Calculated properties

Q: What does DFT (r2SCAN) give for orthorhombic Sr4Cu3Mn2O4S4 in Ibam, no. 72?
A: The compression modulus is 93 GPa.

Task: estimate the DFT (r2SCAN) result for tetragonal CaAgIn3 in I4mm, no. 107.
Answer: compression modulus 53 GPa

Q: What does DFT (r2SCAN) give for CaLaCo2 in Amm2?
A: The compression modulus is 38 GPa.

Q: What does r2SCAN+rVV10 give for monoclinic Tl3Ba2US6 in C2/m, no. 12?
A: The compression modulus is 35 GPa.

Q: What does r2SCAN+U give for 4H-BaMnO3?
A: The compression modulus is 132 GPa.

Task: estimate the r2SCAN+rVV10 result for triclinic C24H22Na2O12P4 in P-1, no. 2.
Answer: compression modulus 28 GPa

Q: What does r2SCAN+rVV10 give for monoclinic Ba3Sb2S7 in C2/c, no. 15?
A: The compression modulus is 29 GPa.

Task: estimate the DFT (r2SCAN) result for monoclinic La8RuAu2 in C2/m, no. 12.
Answer: compression modulus 32 GPa

Task: estimate the DFT (r2SCAN) result for orthorhombic TaW6Mo5 in Immm, no. 71.
Answer: compression modulus 291 GPa

Task: estimate the DFT (r2SCAN) result for monoclinic Sc6SbAs3S2 in C2/m, no. 12.
Answer: compression modulus 89 GPa

Q: What does DFT (r2SCAN) give for tetragonal Ca4GeAs in P4/mmm, no. 123?
A: The compression modulus is 41 GPa.

Q: What does DFT (r2SCAN) give for rhombohedral Rb2Sr(SeO4)2 in R-3m, no. 166?
A: The compression modulus is 42 GPa.

Q: What does DFT (r2SCAN) give for monoclinic Sc6C2PS3 in C2/m, no. 12?
A: The compression modulus is 119 GPa.

Task: estimate the DFT (r2SCAN) result for Sn2AsP in Amm2.
Answer: compression modulus 62 GPa

Q: What does DFT (r2SCAN) give for tetragonal Sr2CuZn4Ga3 in P-4m2, no. 115?
A: The compression modulus is 62 GPa.

Q: What does r2SCAN+U+rVV10 give for triclinic C4H20MnN4O18V6 in P-1, no. 2?
A: The compression modulus is 35 GPa.

Task: estimate the DFT (r2SCAN) result for rhombohedral Cr3NbS8 in R-3m, no. 166.
Answer: compression modulus 51 GPa

Q: What does DFT (r2SCAN) give for tetragonal MgNb2Ni9 in P4/mmm, no. 123?
A: The compression modulus is 197 GPa.

Task: estimate the DFT (r2SCAN) result for tetragonal La5CuZn4 in P4/mmm, no. 123.
Answer: compression modulus 51 GPa

Q: What does DFT (r2SCAN) give for tetragonal Y5In4Al in P4/mmm, no. 123?
A: The compression modulus is 62 GPa.

Q: What does DFT (r2SCAN) give for orthorhombic Sr2IrIn in Amm2, no. 38?
A: The compression modulus is 37 GPa.

Q: What does DFT (r2SCAN) give for tetragonal TiPdPt2 in P4/mmm, no. 123?
A: The compression modulus is 239 GPa.

Q: What does DFT (r2SCAN) give for monoclinic ZrPtZn3 in P21/m, no. 11?
A: The compression modulus is 134 GPa.

Q: What does DFT (r2SCAN) give for 2H-LiNbS2?
A: The compression modulus is 86 GPa.

Task: estimate the DFT (r2SCAN) result for tetragonal TaPd9Al2 in P4/mmm, no. 123.
Answer: compression modulus 192 GPa

Task: estimate the DFT (r2SCAN) result for hexagonal Hf4GaAsN2 in P-6m2, no. 187.
Answer: compression modulus 175 GPa

Task: estimate the r2SCAN+rVV10 result for monoclinic La6Ge3SeS2 in C2/m, no. 12.
Answer: compression modulus 65 GPa

Task: estimate the DFT (r2SCAN) result for Ca4SeS3 in P2/c.
Answer: compression modulus 59 GPa

Task: estimate the DFT (r2SCAN) result for trigonal CaYRh2As2 in P-3m1, no. 164.
Answer: compression modulus 99 GPa

Task: estimate the DFT (r2SCAN) result for Hf4GaC2Te in P-6m2.
Answer: compression modulus 148 GPa

Task: estimate the DFT (r2SCAN) result for hexagonal Ba2ZnGe3 in P63/mmc, no. 194.
Answer: compression modulus 47 GPa

Task: estimate the r2SCAN+U result for monoclinic FeO(SO4) in C2/c, no. 15.
Answer: compression modulus 61 GPa